First-principles data

tetragonal InNb₂O₄F₂ (space group I4₁/amd, No. 141) | r²SCAN | magnetization M 0.11 μB/atom
orthorhombic TaPt₂ (space group Cmcm, No. 63) | revTPSS | magnetization M 0.00 μB/atom
BaRe2O6 (space group Pbam) | r²SCAN | magnetization M 0.00 μB/atom
monoclinic BaRe₂Os₂Si₄ (space group C2/m, No. 12) | BEEF-vdW | magnetization M 0.00 μB/atom
CrTeSe (space group P3m1) | r2SCAN+rVV10 | magnetization M 0.83 μB/atom
orthorhombic BaGeSi (space group Pnma, No. 62) | r²SCAN | magnetization M 0.00 μB/atom
tetragonal PaSn₄ (space group I4/m, No. 87) | r²SCAN | magnetization M 0.00 μB/atom
tetragonal Pt₂TeSe (space group P4₂2₁2, No. 94) | HSE | magnetization M 0.00 μB/atom
hexagonal antiperovskite Ba₃BiN | r²SCAN | magnetization M 0.00 μB/atom
triclinic Mg₃CdZn₄Si₆As₁₂S₂ (space group P1, No. 1) | r2SCANh | magnetization M 0.00 μB/atom
tetragonal MgIn₂SiP₄ (space group I4̄2m, No. 121) | r2SCAN+rVV10 | magnetization M 0.00 μB/atom
tetragonal Sr₃GeO₅ (space group P4/ncc, No. 130) | r²SCAN | magnetization M 0.00 μB/atom
orthorhombic YWO₄ (space group Cmmm, No. 65) | r2SCAN+U | magnetization M 0.00 μB/atom
TlBa2TaO6 (space group Fm-3m) | HSE | magnetization M 0.00 μB/atom
monoclinic GaGeO₂N (space group C2/m, No. 12) | r²SCAN | magnetization M 0.00 μB/atom
triclinic BaSr₃Sc₂Ga₂O₁₀ (space group P1, No. 1) | r²SCAN | magnetization M 0.00 μB/atom